First-principles data

HSE06 on r2SCAN+rVV10 geometries predicts that tetragonal ZrO₂:Ca,Ta (P42/nmc, 3.12% Ca and 6.25% Ta relative to all cations) (fully relaxed Zr₂₉Ta₂CaO₆₄ supercell, one special quasi-random structure) (remark: the same calculation in r2SCAN+rVV10 missed its lab check) has an energy relative to the polar orthorhombic Pca2_1 phase of 28.5 meV per formula unit.

r2SCAN+rVV10 predicts that HfO₂ in the tetragonal P42/nmc structure with Y replacing 12.5% of the cations, charge-balanced by vacancies on 3.12% of the O sites (fully relaxed Hf₂₈Y₄O₆₂ supercell, one special quasi-random structure) (remark: this method missed its lab check; the tetragonal cell is distorted, and is tetragonal only on average) has an energy relative to the polar orthorhombic Pca2_1 phase of -9.9 meV per formula unit.

HSE06 on r2SCAN+rVV10 geometries gives monoclinic (P21/c) ZrO2 with In on 6.25% of the cation sites and compensating vacancies on 1.56% of the O sites (stress-free, one quasi-random Zr30In2O63 cell) (remark: not checked against measurements) an energy relative to the polar orthorhombic Pca2_1 phase of -60.2 meV per formula unit.

HSE06 on r2SCAN+rVV10 geometries gives antipolar Pbca ZrO₂ co-doped with 12.5% La and 6.25% Si on the cation sublattice and charge-compensated by 3.12% vacancies on the O sublattice (fully relaxed Zr₂₆La₄Si₂O₆₂ supercell, one special quasi-random structure) (remark: not checked against measurements; the polar phase is strongly distorted) an energy relative to the polar orthorhombic Pca2_1 phase of 4.1 meV per formula unit.

DFT (LDA) predicts that tetragonal ZrO₂:Lu,Nb (P42/nmc, 6.25% Lu and 6.25% Nb relative to all cations) (fully relaxed Zr₂₈Lu₂Nb₂O₆₄ supercell, one special quasi-random structure) (remark: the same calculation in r2SCAN+rVV10 missed its lab check) has an energy relative to the polar orthorhombic Pca2_1 phase of 5.1 meV per formula unit.

DFT (LDA) predicts that Y-substituted Pbca Hf₀.₅Zr₀.₅O₂ (antipolar orthorhombic), Y/(all cations) = 18.8%, compensating O vacancy site fraction = 4.69% (fully relaxed Hf₁₃Zr₁₃Y₆O₆₁ supercell, one special quasi-random structure) (remark: not checked against measurements; the polar phase is strongly distorted; a more distorted form of the stress-free polar phase is lower; the antipolar phase is strongly distorted; a more distorted form of the stress-free antipolar phase is lower) has an energy relative to the polar orthorhombic Pca2_1 phase of -23.5 meV per formula unit.

HSE06 on r2SCAN+rVV10 geometries predicts that In-substituted Pbca Hf₀.₅Zr₀.₅O₂ (antipolar orthorhombic), In/(all cations) = 18.8%, compensating O vacancy site fraction = 4.69% (fully relaxed Hf₁₃Zr₁₃In₆O₆₁ supercell, one special quasi-random structure) (remark: not checked against measurements; the polar phase is strongly distorted; a more distorted form of the stress-free polar phase is lower) has an energy relative to the polar orthorhombic Pca2_1 phase of -20.1 meV per formula unit.

DFT (r2SCAN) predicts that tetragonal (P42/nmc) Hf₀.₅Zr₀.₅O₂ co-doped with La on 6.25% and Al on 6.25% of the cation sites, with compensating vacancies on 3.12% of the O sites (fully relaxed Hf₁₄Zr₁₄La₂Al₂O₆₂ supercell, one special quasi-random structure) (remark: the same calculation in r2SCAN+rVV10 missed its lab check; the polar phase is strongly distorted; the tetragonal cell is distorted, and is tetragonal only on average) has an energy relative to the polar orthorhombic Pca2_1 phase of -33.1 meV per formula unit.

DFT (LDA) predicts that tetragonal HfO₂:Y,Ta (P42/nmc, 6.25% Y and 6.25% Ta relative to all cations) (fully relaxed Hf₂₈Y₂Ta₂O₆₄ supercell, one special quasi-random structure) (remark: the same calculation in r2SCAN+rVV10 missed its lab check; the tetragonal cell is distorted, and is tetragonal only on average) has an energy relative to the polar orthorhombic Pca2_1 phase of 49.1 meV per formula unit.

DFT (LDA) predicts that vacancy-compensated Fe-doped ZrO₂ (monoclinic, P21/c) with 12.5% Fe on cation sites and 3.12% vacancies on O sites (fully relaxed Zr₂₈Fe₄O₆₂ supercell, one special quasi-random structure) (remark: not checked against measurements) has an energy relative to the polar orthorhombic Pca2_1 phase of -30.7 meV per formula unit.

DFT (LDA) predicts that monoclinic (P21/c) HfO₂ with Al on 12.5% of cation sites and F on 6.25% of anion sites (fully relaxed Hf₂₈Al₄O₆₀F₄ supercell, one special quasi-random structure) (remark: not checked against measurements; a more distorted form of the stress-free polar phase is lower) has an energy relative to the polar orthorhombic Pca2_1 phase of -58.3 meV per formula unit.

HSE06 on r2SCAN+rVV10 geometries predicts that Lu-doped Pbcn HfO₂ (6.25 cat.% Lu) with compensating O vacancies on 1.56% of O sites (fully relaxed Hf₃₀Lu₂O₆₃ supercell, one special quasi-random structure) (remark: not checked against measurements) has an energy relative to the polar orthorhombic Pca2_1 phase of 27.1 meV per formula unit.

r2SCAN+rVV10 predicts that cation-anion co-doped Hf₀.₅Zr₀.₅O₂ (Gd on 3.12% of metal sites, F on 1.56% of anion sites) in the antipolar orthorhombic Pbca phase (fully relaxed Zr₁₆Hf₁₅GdO₆₃F supercell, one special quasi-random structure) (remark: not checked against measurements) has an energy relative to the polar orthorhombic Pca2_1 phase of -15.0 meV per formula unit.

DFT (LDA) gives vacancy-compensated Gd-doped HfO₂ (monoclinic, P21/c) with 12.5% Gd on cation sites and 3.12% vacancies on O sites (fully relaxed Hf₂₈Gd₄O₆₂ supercell, one special quasi-random structure) (remark: not checked against measurements) an energy relative to the polar orthorhombic Pca2_1 phase of -18.3 meV per formula unit.

DFT (r2SCAN) gives orthorhombic antipolar HfO₂ (space group No. 61, Pbca) containing cerium on 25% of its cation sites (fully relaxed Hf₂₄Ce₈O₆₄ supercell, one special quasi-random structure) (remark: not checked against measurements) an energy relative to the polar orthorhombic Pca2_1 phase of -0.2 meV per formula unit.

DFT (PBEsol) gives tetragonal ZrO₂:La,Ta (P42/nmc, 6.25% La and 6.25% Ta relative to all cations) (fully relaxed Zr₂₈La₂Ta₂O₆₄ supercell, one special quasi-random structure) (remark: the same calculation in r2SCAN+rVV10 missed its lab check) an energy relative to the polar orthorhombic Pca2_1 phase of 8.0 meV per formula unit.